HSE06 gives ZnSiN2 (I-42d, No. 122) (temperature: 300) a κ_L along the highest-κ_L direction (BTE, HSE06, 300 K) of 56.89 W/m-K, a mean lattice contribution to the thermal conductivity at room temperature with all elements monoisotopic (Boltzmann equation, HSE06) of 56.31 W/m-K, a fraction of the scattering of heat-carrying phonons arising from four-phonon (4ph) processes in an HSE06 Boltzmann transport calculation at room temperature of 3.5 %, a mean free path above which phonons carry half of the heat at room temperature (Boltzmann transport, HSE06) of 608.1 nm, a κ_ph(300 K) along a from HSE06 Boltzmann transport calculations of 52.16 W/m-K and a HSE06-BTE κ_l ∥ b at room temperature of 52.16 W/m-K.
HSE06 gives Os2GeP2S (Pm, No. 6) (temperature: 300) a κ_L along the highest-κ_L direction (BTE, HSE06, 300 K) of 39.08 W/m-K, a mean lattice contribution to the thermal conductivity at room temperature with all elements monoisotopic (Boltzmann equation, HSE06) of 38.62 W/m-K, a fraction of the scattering of heat-carrying phonons arising from four-phonon (4ph) processes in an HSE06 Boltzmann transport calculation at room temperature of 1.4 %, a mean free path above which phonons carry half of the heat at room temperature (Boltzmann transport, HSE06) of 164.1 nm, a κ_ph(300 K) along a from HSE06 Boltzmann transport calculations of 35.26 W/m-K and a HSE06-BTE κ_l ∥ b at room temperature of 39.08 W/m-K.
HSE06 gives Be2SiO4 (I-42d, No. 122) (temperature: 300) a κ_L along the highest-κ_L direction (BTE, HSE06, 300 K) of 84.85 W/m-K, a mean lattice contribution to the thermal conductivity at room temperature with all elements monoisotopic (Boltzmann equation, HSE06) of 85.37 W/m-K, a fraction of the scattering of heat-carrying phonons arising from four-phonon (4ph) processes in an HSE06 Boltzmann transport calculation at room temperature of 1.9 %, a mean free path above which phonons carry half of the heat at room temperature (Boltzmann transport, HSE06) of 122.7 nm, a κ_ph(300 K) along a from HSE06 Boltzmann transport calculations of 84.85 W/m-K and a HSE06-BTE κ_l ∥ b at room temperature of 84.85 W/m-K.
HSE06 gives Sn2GeO6 (P42/mnm, No. 136) (temperature: 300) a κ_L along the highest-κ_L direction (BTE, HSE06, 300 K) of 32.99 W/m-K, a mean lattice contribution to the thermal conductivity at room temperature with all elements monoisotopic (Boltzmann equation, HSE06) of 30.50 W/m-K, a fraction of the scattering of heat-carrying phonons arising from four-phonon (4ph) processes in an HSE06 Boltzmann transport calculation at room temperature of 2.9 %, a mean free path above which phonons carry half of the heat at room temperature (Boltzmann transport, HSE06) of 82.2 nm, a κ_ph(300 K) along a from HSE06 Boltzmann transport calculations of 27.22 W/m-K and a HSE06-BTE κ_l ∥ b at room temperature of 27.22 W/m-K.
HSE06 gives Be2AlVO6 (C2, No. 5) (temperature: 300, grain: 20) a κ_L along the highest-κ_L direction (BTE, HSE06, 300 K) of 22.91 W/m-K, a mean lattice contribution to the thermal conductivity at room temperature with all elements monoisotopic (Boltzmann equation, HSE06) of 18.86 W/m-K, a fraction of the scattering of heat-carrying phonons arising from four-phonon (4ph) processes in an HSE06 Boltzmann transport calculation at room temperature of 2.7 %, a mean free path above which phonons carry half of the heat at room temperature (Boltzmann transport, HSE06) of 76.9 nm, a κ_ph(300 K) along a from HSE06 Boltzmann transport calculations of 22.64 W/m-K and a HSE06-BTE κ_l ∥ b at room temperature of 16.48 W/m-K.
HSE06 gives Ga2Ti2O7 (C2/m, No. 12) (temperature: 300) a κ_L along the highest-κ_L direction (BTE, HSE06, 300 K) of 10.56 W/m-K, a mean lattice contribution to the thermal conductivity at room temperature with all elements monoisotopic (Boltzmann equation, HSE06) of 5.92 W/m-K, a fraction of the scattering of heat-carrying phonons arising from four-phonon (4ph) processes in an HSE06 Boltzmann transport calculation at room temperature of 7.8 %, a mean free path above which phonons carry half of the heat at room temperature (Boltzmann transport, HSE06) of 28.7 nm, a κ_ph(300 K) along a from HSE06 Boltzmann transport calculations of 4.41 W/m-K and a HSE06-BTE κ_l ∥ b at room temperature of 10.56 W/m-K.
HSE06 predicts that β-Ga2O3 (C2/m) has a κ_L along the highest-κ_L direction (BTE, HSE06, 300 K) of 20.82 W/m-K.
HSE06 predicts that LiNbO2 (R3m) (temperature: 300) has a κ_L along the highest-κ_L direction (BTE, HSE06, 300 K) of 23.69 W/m-K, a mean lattice contribution to the thermal conductivity at room temperature with all elements monoisotopic (Boltzmann equation, HSE06) of 17.85 W/m-K, a fraction of the scattering of heat-carrying phonons arising from four-phonon (4ph) processes in an HSE06 Boltzmann transport calculation at room temperature of 22.9 %, a mean free path above which phonons carry half of the heat at room temperature (Boltzmann transport, HSE06) of 24.7 nm, a κ_ph(300 K) along a from HSE06 Boltzmann transport calculations of 23.69 W/m-K and a HSE06-BTE κ_l ∥ b at room temperature of 23.69 W/m-K.
HSE06 predicts that ZnGaAlO4 (Imma, No. 74) has a κ_L along the highest-κ_L direction (BTE, HSE06, 300 K) of 24.40 W/m-K.
HSE06 gives Be2GeSiN4 (Pc, No. 7) (temperature: 300) a κ_L along the highest-κ_L direction (BTE, HSE06, 300 K) of 83.09 W/m-K, a mean lattice contribution to the thermal conductivity at room temperature with all elements monoisotopic (Boltzmann equation, HSE06) of 90.20 W/m-K, a fraction of the scattering of heat-carrying phonons arising from four-phonon (4ph) processes in an HSE06 Boltzmann transport calculation at room temperature of 1.1 %, a mean free path above which phonons carry half of the heat at room temperature (Boltzmann transport, HSE06) of 325.6 nm, a κ_ph(300 K) along a from HSE06 Boltzmann transport calculations of 81.57 W/m-K and a HSE06-BTE κ_l ∥ b at room temperature of 78.65 W/m-K.
HSE06 predicts that GeAs (Pbam, No. 55) (temperature: 300) has a κ_L along the highest-κ_L direction (BTE, HSE06, 300 K) of 35.52 W/m-K, a mean lattice contribution to the thermal conductivity at room temperature with all elements monoisotopic (Boltzmann equation, HSE06) of 17.05 W/m-K, a fraction of the scattering of heat-carrying phonons arising from four-phonon (4ph) processes in an HSE06 Boltzmann transport calculation at room temperature of 8.6 %, a mean free path above which phonons carry half of the heat at room temperature (Boltzmann transport, HSE06) of 178.3 nm, a κ_ph(300 K) along a from HSE06 Boltzmann transport calculations of 4.48 W/m-K and a HSE06-BTE κ_l ∥ b at room temperature of 8.66 W/m-K.
HSE06 gives MgZnS2 (P-4m2, No. 115) (temperature: 300) a κ_L along the highest-κ_L direction (BTE, HSE06, 300 K) of 18.75 W/m-K, a mean lattice contribution to the thermal conductivity at room temperature with all elements monoisotopic (Boltzmann equation, HSE06) of 18.45 W/m-K, a fraction of the scattering of heat-carrying phonons arising from four-phonon (4ph) processes in an HSE06 Boltzmann transport calculation at room temperature of 9.3 %, a mean free path above which phonons carry half of the heat at room temperature (Boltzmann transport, HSE06) of 91.4 nm, a κ_ph(300 K) along a from HSE06 Boltzmann transport calculations of 18.75 W/m-K and a HSE06-BTE κ_l ∥ b at room temperature of 18.75 W/m-K.